When the (0001) surface plane of Mg$_4$NiCu$_2$ (space group R$\bar{3}$m) (21.0 Å film) is calculated with HISS, the work function is 3.39 eV. We ran DFT-r2SCAN on Ta$_2$CrMn$_8$Al (space group P3m1) (remark: doubtful) and found that its density of states within about 0.4 eV of the Fermi level is 0.954 states/eV per atom, its spin polarisation near the Fermi level is -2.83 % and its largest spin moment on one atom is 2.843 μB. When the (001) surface plane of CrAl (space group P4/nmm) (11.6 Å film) is calculated with HSEsol, the calculated band gap is 0.00 eV. We ran HSE03 on a (0001) slab of CoCu$_4$ (about 10 Å thick ({111} on the underlying cubic axes)) and found that its density of states within about 0.2 eV of the Fermi level is 0.299 states/eV per atom, its spin polarisation near the Fermi level is -17.24 % and its largest spin moment on one atom is 2.037 μB.